## bare (110) surface of GaAs, etch step *Ga + *AsH2 + HCl(g) → *Ga-Cl + AsH3(g) (HCl turning AsH2 into AsH3; once the site has reacted with 2 HCl), lateral cell size: 1.35 nm²
r2SCAN+rVV10 results
length of the new Ga-Cl bond in the product: 2.21 Å